DFT results

Formula  Symmetry  Functional  Result
SrLa2P  R-3m  r2SCAN+rVV10  nearest neighbours (La–P) 2.92 Å; nearest neighbours (Sr–Sr) 4.17 Å
Ca4MgPd5  P4/mmm  DFT (r2SCAN)  nearest neighbours (Mg–Pd) 2.81 Å; nearest neighbours (Ca–Pd) 3.01 Å